Computed values

* non-crystalline In-Ga oxide of metal composition In:Ga = 1:2, O atom (bonded to 1 In and 2 Ga; to 2 In and 2 Ga without the defect; 3.95 Å from the defect) at interstitial H (charge -1; as H on metal; nearest metals In at 1.8 Å, In at 2.0 Å, Ga at 2.7 Å, Ga at 2.9 Å and Ga at 3.0 Å): LAK on r2SCAN geometries (remark: such values missed their lab check; a learned potential made the glass; usually not the lowest form at this charge) electric quadrupole coupling constant C_Q of the O-17 nucleus 3.83 MHz
* amorphous indium gallium zinc oxide with an atomic ratio of In:Ga:Zn = 1:2:1, H atom (neighbours Ga at 1.57 Å (which has 3 O); nearest O at 2.72 and 2.76 Å) at an O vacancy holding one H (charge +1; as H on metal; the missing O was bonded to 2 Ga and 1 Zn; nearest metals Ga at 1.6 Å, Zn at 2.6 Å, Ga at 2.7 Å, Ga at 2.9 Å and Ga at 3.1 Å): HSE06 on r2SCAN geometries (remark: such values missed their lab check, which had only other elements; a learned potential made the glass) NQCC C_Q for ²H 0.070 MHz, asymmetry η_Q of the quadrupole coupling tensor 0.08
* gas-phase reaction GaF3 + CH3CH2OH → Ga(CH3CH2O)F2 + HF: collision-limit rate theory on PW6B95-D3(BJ)//ωB97X-D3(BJ) (remark: the same calculation in ωB97M-V missed its lab check on rates; no saddle was found, and the real rate may be far lower; the pair may be trapped as a complex) upper-bound log₁₀[k_∞(100 °C)/(cm³ molec⁻¹ s⁻¹)] -12.0, upper-bound log₁₀[k_∞(200 °C)/(cm³ molec⁻¹ s⁻¹)] -11.6, upper-bound log₁₀[k_∞(300 °C)/(cm³ molec⁻¹ s⁻¹)] -11.3, upper-bound log₁₀[k_∞(400 °C)/(cm³ molec⁻¹ s⁻¹)] -11.1
* Si3N4/Al0.25Ga0.75N system (polar Al0.25Ga0.75N orientations), Si atom (bonded to 3 N at 1.72 to 1.82 Å; 1.7 Å from the defect's centre; 0.8 Å into the amorphous Si3N4 from the interface at the N face (000-1) of Al0.25Ga0.75N) at an N vacancy (charge +1; 0.8 Å into the Al0.25Ga0.75N from the interface at the N face (000-1) of Al0.25Ga0.75N) in a stack: r2SCAN ΔSCF on HSE06 geometries (remark: atoms' shifts narrowly missed their lab check; one small model of the interface; the frozen core made Si's shifts 12% too large in test molecules) Si 2p chemical shift relative to the same atom in the absence of the defect 0.06 eV
* β-Si3N4 (space group P63/m, No. 176), P–Ti complex (P(Si)–Ti(Si)), charge -2, spin 1/2, about C1 symmetry, nucleus: Ti with 4 N at 1.93 to 1.99 Å, part of the defect and with the most spin: HSE06 (remark: transition-metal guests' couplings missed their lab check; much of the isotropic part may be the PAW potential's error; the orbital term is left out, and may be large) isotropic part of the ⁴⁷Ti hyperfine tensor 33.1 MHz
* the gas-phase addition MoO2Cl2 + HBr → MoO(OH)BrCl2: PBE0-D3(BJ)//ωB97X-D3(BJ) (remark: not checked against measurements) singlet TS enthalpy relative to isolated reactants (T = 298 K) 44.8 kJ/mol
* cubic Y2O3, Ti dopant on an Y site, yttrium site having 6 oxygen neighbours, mean distance 2.28 Å, excess of spin-up over spin-down worth 1 μB at charge 0 and 2 μB at charge -1: r2SCAN + one-dimensional multiphonon theory with HSE06 coupling (remark: from an extrapolated curve; other routes probably dominate; such values missed their lab check badly, and real capture can be far faster) direct multiphonon-emission cross section for conduction-band electron capture at 300 K, q = 0 1.6e-20 cm²
* O vacancy with added 2 F near the interface of SiO2 on Si0.5Ge0.5(001) strained to Si, distance from interface 1 into the Si0.5Ge0.5: 0.3 Å: HSE06 (remark: one site in one model; one charge is only metastable; this method missed its lab check) trap energy E_T − E_V for the +2/+1 transition, with respect to the Si0.5Ge0.5 valence band -0.22 eV, trap energy E_T − E_V for the +2/0 transition, with respect to the Si0.5Ge0.5 valence band -0.86 eV, trap energy E_T − E_V for the +1/0 transition, with respect to the Si0.5Ge0.5 valence band -1.50 eV
* amorphous indium gallium zinc oxide with an atomic ratio of In:Ga:Zn = 1:4:1, In atom (with a share of the trapped electrons; neighbours O at 2.07, 2.18, 2.34 and 2.47 Å; nearest metal Ga at 2.64 Å; 1.81 Å from the defect) at an O vacancy (charge 0; the missing O was bonded to 1 In, 1 Ga and 1 Zn; nearest metals Ga at 1.5 Å, In at 1.8 Å, Zn at 2.5 Å, Ga at 3.3 Å and Ga at 3.5 Å): r²SCAN (remark: such values missed their lab check, which had only other elements; a learned potential made the glass) ¹¹⁵In NMR quadrupolar coupling parameter C_Q -372 MHz, asymmetry η_Q of the quadrupole coupling tensor 0.71
* first intermediate in the aqueous cleavage of the Si-C bond of SiF3-C6H5 (a cluster model of a low-k film, as made or after a plasma) by HF2⁻, 3 further explicit waters, etchant at 1 mol/L, associative path; at this point: adduct: B3LYP-D4/C-PCM Si–C(leaving group) distance 1.871 Å
* SiO2(101) surface (α-cristobalite) bearing 4.9 OH/nm² as single silanols, reaction O-H* + Ni(dmap)2 → O-Ni(dmap)* + Hdmap (first ligand exchange; dmap = 1-dimethylamino-2-propoxo), A = 1.63 nm² per surface cell: transition-state theory on ωB97M-V//r2SCAN+rVV10 (remark: r2SCAN+rVV10 missed its lab check on barriers; a lower path may exist; a spin crossing wasn't calculated; the products lie above the transition state) log10(k/s⁻¹) from the adsorbed state at 100 °C 11.3, log10(k/s⁻¹) from the adsorbed state at 200 °C 11.7, log10(k/s⁻¹) from the adsorbed state at 300 °C 11.9, log10(k/s⁻¹) from the adsorbed state at 400 °C 12.1
* orthorhombic (Pca2_1) Hf0.5Zr0.5O2(001) ferroelectric capacitor with W(110) electrodes at zero bias, 8 cation planes thick, ordered alloy, bcc W strained to fit the film, abrupt single-domain model, polarization counted from cubic fluorite, with Zr in place of all the outermost cations at its top interface, polarized away from the top interface: RPBE on r2SCAN+rVV10 geometries (remark: not checked against measurements) E_⊥ in the film (normal to the film plane, negative if opposing P) 2.4 MV/cm
* Cp adsorbed on Si-terminated TaSi2(10-12) precovered with 15.7 Si per nm², in-plane cell area 1.53 nm²: rev-vdW-DF2 (remark: this method missed its lab check on clean surfaces; the layer has a lower arrangement that the search missed; the layer is metastable) ΔE_f [CH4(g)/H2(g) reference] 4.62 eV, change in adsorption energy relative to the clean surface (positive = weaker binding) -0.57 eV
* ZnF2 bulk phase (space group P42/mnm), etch reaction ZnF2(s) + 2 N2H4(g) → ZnF2(N2H4)2(g): RPBE//r2SCAN+rVV10 (remark: only r2SCAN+rVV10 has a lab check's verdict) overall reaction energy, normalized per atom removed -0.03 eV
* zinc-blende GaSb (space group F-43m), Sn on Sb's site, charge -1, no free-carrier scattering, 1e20 defects/cm³: r2SCAN + T-matrix and Boltzmann transport (remark: this method missed its lab check on dopants that give free carriers; the defect's scattering is probably a little low) phonon thermal conductivity k_ph at 300 K for a Casimir length of 20 nm 4.31 W m⁻¹ K⁻¹, phonon thermal conductivity k_ph at 300 K for a Casimir length of 100 nm 9.93 W m⁻¹ K⁻¹, phonon thermal conductivity k_ph at 300 K for a Casimir length of 1000 nm 20.9 W m⁻¹ K⁻¹
* amorphous Ga-Zn oxide (Ga:Zn = 5:1), O atom (bonded to 2 Ga and 1 Zn; 3.15 Å from the defect) at interstitial H (charge -1; as a hydroxyl; nearest metals Ga at 2.2 Å, Zn at 2.5 Å, Ga at 2.5 Å, Ga at 2.7 Å and Ga at 3.1 Å): r²SCAN (remark: such values missed their lab check; a learned potential made the glass; metals trap two of the electrons; includes a lasting rearrangement of the glass) electric quadrupole coupling constant C_Q of the O-17 nucleus 4.91 MHz, asymmetry η_Q of the quadrupole coupling tensor 0.54
* bare Ir(111), ordered monolayer of the thiol C6H5F9S (R-SH → RS* + ½ H2, R = 1H,1H,2H,2H-perfluorohexyl): BEEF-vdW on rev-vdW-DF2 geometries (remark: this kind of calculation missed its lab check) energetically most favorable coverage on a per-molecule basis (out of 2.24, 2.62 and 3.14) 2.62 molecules/nm²
* hydroxylated alpha-phase Al2O3 (0001) with 15.3 × 10¹⁴ bridging OH groups per cm², Hf atom (in a molecule with no bond to the surface; bonded to O and 11 C) of intact adsorbed Hf(MeCp)2Me(OMe), adsorbate coverage of 0.73 per nm²: PBEsol ΔSCF on r2SCAN+rVV10 geometries (remark: not checked against measurements; less sure for a transition metal in a compound) core-level Hf 4f7/2 binding-energy shift (relative to Hf bonded to O and 11 C in gaseous Hf(MeCp)2Me(OMe)) -0.65 eV
* AlP (space group F-43m), in tension along [100], other stresses relaxed: r²SCAN true stress in tension at 15% strain 17.3 GPa, true stress in tension at 17.5% strain 20.4 GPa, true stress in tension at 20% strain 23.4 GPa, true stress in tension at 22.5% strain 26.1 GPa, true stress in tension at 25% strain 28.7 GPa, true stress in tension at 27.5% strain 30.9 GPa
* oxidative attack of aqueous H2O2, accompanied by the F⁻ ion, on the Si–Ge bond of the SiGe model cluster SiH(GeH3)2-GeH3, 3 additional explicit water molecules, 1 M preassociated etchant, stepwise oxidation: ωB97M-V/SMD//B3LYP-D4 (remark: this method missed its lab check; the change with temperature is unreliable; ωB97M-V's barriers for Ge and SiGe are far above those from measured etch rates) Gibbs free energy of activation ΔG‡ at 80 °C for the greatest climb from the reactants or any previously reached minimum 119.6 kJ/mol, per-bond log10 TST rate (rate in s⁻¹) for 1 M preassociated etchant at T = 80 °C -4.8
* PtCl2(CO)2 adsorbed on Si-terminated PtSi(011) (axes b < a < c) precovered with 17.7 Pt per nm², in-plane cell area 1.58 nm²: r2SCAN+rVV10//rev-vdW-DF2 (remark: the same calculation in rev-vdW-DF2 missed its lab check on clean surfaces; the surface itself rearranges; an adsorbed state may be short-lived) E_ads (negative if bound) -2.97 eV
* Ni in place of one Mo atom 5.2 Å below the Mo(111) surface: RPBE on rescaled rev-vdW-DF2 geometries (remark: the same calculation in rev-vdW-DF2 missed its lab check on pure metals) substitution energy E_sub (Ni from FM bulk Ni, Mo to bulk Mo) 0.99 eV
* Ta4Pd3Te16 (space group C2/m, No. 12), structure optimized with r2SCAN, axes chosen so that a > c > b: PBEsol + Boltzmann transport with a constant mean free path (remark: the same calculation in r2SCAN missed its lab check; without dispersion, so weakly bound layers or chains may lie too far apart; the mean Hall coefficient's sign depends on the scattering that is assumed; may not be converged; so anisotropic that a polycrystal's value can lie far from the mean) 295 K ordinary Hall coeff. (low field, avg. over directions, − for electrons, + for holes) 7.60 ×10⁻¹⁰ m³/C
* hydrogen-terminated 4H-SiC(0001) with one Si-H bond per top-layer Si atom, etch step (*C)3Si• + NF3(g) → (*C)3SiF + NF2(g) (the dangling bond taking F from NF3), simulation cell of 0.98 nm²: HSE06-D3(BJ)//r2SCAN+rVV10 with a CCSD(T) cluster correction (remark: not checked against measurements; on the hexagonally stacked one of this polytype's two terraces) ΔE_ads prior to reaction (< 0 when bound) -0.12 eV, energy of the separated products relative to the separated reactants -4.28 eV, reaction energy before product desorption (relative to isolated reactants) -4.38 eV, E_des of the gaseous product 0.10 eV
* non-crystalline Ga-Zn oxide of metal composition Ga:Zn = 2:1, O atom (of a hydroxyl; neighbours Ga at 1.93 Å (which has 5 O), Zn at 2.08 Å (5 O), Zn at 2.16 Å (5 O); H at 0.973 Å; 0.97 Å from the defect) at interstitial H (charge +1; as a hydroxyl; nearest metals Zn at 2.4 Å, Ga at 2.4 Å, Ga at 2.5 Å, Zn at 2.6 Å and Ga at 2.7 Å): HSE06 on r2SCAN geometries (remark: such values missed their lab check; a learned potential made the glass) electric quadrupole coupling constant C_Q of the O-17 nucleus -5.20 MHz, asymmetry η_Q of the quadrupole coupling tensor 0.87
* amorphous Hf2Si2O5N2, one H2 molecule, at one cell's lowest site, centred 2.18 Å from the nearest atom of the undisturbed glass, closest contact H to Hf 2.20 Å: rev-vdW-DF2 on r2SCAN+rVV10 geometries (remark: not checked against measurements; a learned potential made the glass) incorporation energy E_inc (free-gas reference, negative means bound) -0.02 eV
* H2* → 2 H* over dmpd-covered Ru(10-15) at a dmpd density of 1.8 nm⁻², 1.69 nm² cell, dmpd: 2,4-dimethylpentadienyl: RPBE//rev-vdW-DF2 (remark: an adsorbed state may be short-lived; it may split as it lands) activation energy from the adsorbed reactant 0.00 eV
* hydroxylated monoclinic HfO2(-111) with terminal and bridging OH densities of 2.3 and 2.3 nm⁻² respectively, band of the bend of CH bonded to two C and Hf (the 2nd highest in wavenumber of 6 such; 2 modes per cell) at the reacting site after the step O-H* + HfCp2Cl2 → O-Hf(C5H5)2Cl* + HCl, in-plane cell area of 1.3 nm²: GGA-PBEsol (remark: not checked against measurements; the product may have lower forms) IR intensity per cell with the field normal to the surface 0.1 km/mol
* copper diffusion along the Σ=5 (001) twist boundary of face-centred cubic Rh: GGA-PBEsol (remark: the same calculation in r2SCAN missed its lab check) excess energy of Cu on a substitutional site over the most favorable Cu configuration there 0.00 eV, energy difference between the substitutional Cu–vacancy pair on Rh sites and the most stable state of Cu there 1.41 eV
* Cu (space group Fm-3m, No. 225), Co_Cu–Cl_Cu defect pair, 108-site cell, d_pair = 2.37 Å, site-to-site distance 2.53 Å, 4 host neighbors in common: RPBE on rescaled r2SCAN geometries (remark: the same calculation in r2SCAN missed its lab check on indium's pairs in Cu and Ag) binding energy of the complex (positive if association is favoured) 0.035 eV
* second transition state in the aqueous cleavage of the Si-O bond of Si(OH)3-OGa(OH)2(H2O) (a cluster model of a silicate of Ga) by HF with H3O⁺, 3 further explicit waters, etchant at 1 mol/L, its parts already together, associative path; at this point: 2 H transfers: B3LYP-D4/C-PCM magnitude of the unstable-mode frequency 432 1/cm
* TiSi2 (space group Cmcm), interstitial He, most stable site, He next to 5 Si: r²SCAN He LVM energy (lowest of 3 modes, fixed host) 87 meV, intermediate ħω of the three localized He modes in a rigid host lattice 89 meV, energy of the highest of the three local vibrational modes of He in a frozen host lattice 97 meV